DFT results

- O–Si⁴⁺–O migration pathway of germanium around site 16 at the interface between Si(001) and SiO2 (model A, Si–O–Si angles of 140° and 162°): HSE06 (VASP, on relaxed structures, arrangements: 3) energy change in the hop 1.11 eV
- H hopping along Si⁰-Si²⁺-O at a Si(001)/SiO2 interface, model A (entry 12: Si-Si 2.33 Å, Si-O-Si 138°) at +1.0% strain with charge +1: HSE06 energy change in the hop -0.09 eV
- Na hop along Si²⁺-O-Si²⁺ at Si(001)/SiO2 (interface model B, across site 15, ∠Si-O-Si = 143°, q = +1): HSE06 energy change in the hop 0.000 eV
- boron moving along the Si(0)–Si(II)–O route at the model A (001) Si–SiO2 interface (entry 24, 2.32 Å Si–Si bond, 139° Si–O–Si angle, total charge +1): HSE06 (VASP, on a learned potential's structure) energy change in the hop -0.700 eV